DFT results

formula & symmetry & method & result \\
\hline
VSe$_{2}$ & Fmm2, #42 & r2SCAN+rVV10 & mean Bader charge (V) 1.36 e; mean Bader charge (Se) -0.68 e \\
Mg2RuZn & Imm2 & DFT-r2SCAN & field gradient Vzz (Ru) 6.54 ×10²¹ V/m²; field gradient's asymmetry (Ru) 0.44; quadrupole coupling size (Ru) 72.7 MHz; highest NQR line (Ru) 21.1 MHz; field gradient Vzz (Zn) 3.92 ×10²¹ V/m²; field gradient's asymmetry (Zn) 0.62 \\
IrPd$_{3}$B$_{2}$ & C2/m, #12 & DFT-r2SCAN & electrons per atom (filled shells, Ir 5d) 7.9; band centre from the Fermi level (filled shells, Ir 5d) -3.76 eV; electrons per atom (filled shells, Pd 4d) 9.2; band centre from the Fermi level (filled shells, Pd 4d) -3.31 eV; electrons per atom (filled shells, B 2p) 2.4; band centre from the Fermi level (filled shells, B 2p) -4.91 eV \\
YZr$_{3}$ & P6$_{3}$/mmc, #194 & DFT-r2SCAN & plasma frequency 3.00 eV; rms Fermi velocity 3.67 ×10⁵ m/s; resistivity times mean free path 22.1 ×10⁻¹⁶ Ω m²; lowest plasma frequency 2.01 eV; highest plasma frequency 3.39 eV; resistivity times mean free path along best axis 17.6 ×10⁻¹⁶ Ω m² \\